Computed values

Al0.25Ga0.75N/Si3N4 heterostructure formed on the polar surfaces of Al0.25Ga0.75N, added Se atom (bonded to 2 Si at 2.27 to 2.29 Å and 1 Al at 2.38 Å; 1.4 Å into the amorphous Si3N4 from the interface at the metal face (0001) of Al0.25Ga0.75N) at an N dangling bond (backed by two Si and one Al) with Se in place of the N (charge 0; 1.4 Å into the amorphous Si3N4 from the interface at the metal face (0001) of Al0.25Ga0.75N) in a stack by DFT-HSE06 (remark: one small model of the interface) → intrinsic-atomic-orbital (IAO) charge of Se (ground state) -0.14 e